Calculated properties

| Crystal | Case | Theory | Remark | Result |
|---|---|---|---|---|
| P42/nmc HfO$_{2}$ with Se replacing 1.56% of the anions | relaxed lattice, Hf$_{32}$O$_{63}$Se simulation cell | r²SCAN+rVV10 | the tetragonal cell is distorted, and is tetragonal only on average | average volume per cation 34.13 Å³ |
| polar Pca2₁ phase of ZrO$_{2}$ with 6.25 cat.% Nb and N on 3.12% of anion sites | fully relaxed, one Zr$_{30}$Nb$_{2}$O$_{62}$N$_{2}$ SQS, lowest unconstrained polarization switching pathway found for 32 f.u. | r²SCAN+rVV10 | - | transition-state cell volume normalized per cation site 33.90 Å³; computed band gap E$_{g}$ (at the transition state) 3.62 eV |
| (Ca, Ti)-codoped w-AlN with Ca on 16.7% and Ti on 16.7% of cation sites | (0001) film under +1% biaxial strain, one quasirandom Al$_{32}$Ca$_{8}$Ti$_{8}$N$_{48}$ supercell, lowest of the unconstrained polarization-reversal paths found, 48 f.u. reversed | r²SCAN+rVV10 | - | transition-state cell volume normalized per cation site 23.65 Å³; c/a (TS) 1.544; computed band gap E$_{g}$ (at the transition state) 1.79 eV |
| lithium and titanium co-doped zinc blende GaN, 12.5 at.% Li and 25 at.% Ti on the cation sublattice | zero stress, one Ga$_{30}$Ti$_{12}$Li$_{6}$N$_{48}$ special quasirandom structure (SQS) | r²SCAN+rVV10 | - | average volume per cation 23.13 Å³ |